{"formula": "C11H15AgCl2N2O2", "sg": "P1", "xc": "r2SCAN+D3(BJ)-ATM", "directional harmonic mean hole mass ⟨1/m_h*⟩⁻¹ [m_e]": 3.594}
{"formula": "S4 V1 Zr1", "sg": "P-3m1", "xc": "r2SCAN+D3(BJ)-ATM", "heat of formation [eV per atom]": -1.41}
{"formula": "WCo4Au4", "sg": "Cm", "case": "on the lattice of WCo4Rh4", "xc": "HSE06 hybrid DFT", "near-Fermi-level density of states (DOS, window half-width ≈ 0.2 eV) [states/eV per atom]": 0.288, "spin polarisation near the Fermi level [%]": 18.18, "maximum local spin moment [μB]": 1.984}
{"formula": "Mg3 Pt2 Sn2", "sg": "R-3m", "xc": "optPBE-vdW", "near-Fermi-level density of states (DOS, window half-width ≈ 0.2 eV) [states/eV per atom]": 0.293}
{"formula": "Ge3 Mo5", "sg": "I4/mcm", "xc": "vdW-DF3-opt2", "calculated energy band gap [eV]": 0.00, "lab value": "band gap = 0 eV (metallic, no gap)"}
{"formula": "S3 Se5 Ti3 V1", "sg": "P3m1", "xc": "GAM", "spin polarisation near the Fermi level [%]": 8.94, "maximum local spin moment [μB]": 1.374}
{"formula": "Cd1 O5 Rh1 Sr2", "sg": "Immm", "case": "(001) plane strained biaxially by -0.75%", "xc": "MACE-MPA-0 (machine-learned potential)", "strain energy [meV/atom]": 0.983, "average of the two in-plane principal stresses (tension taken as positive) [GPa]": -1.445}
{"formula": "Mg3 Pb1 S6 Zn2", "sg": "P1", "case": "lattice fixed to that of Mg3HgZn2S6", "xc": "HSE06 hybrid DFT", "calculated energy band gap [eV]": 2.45}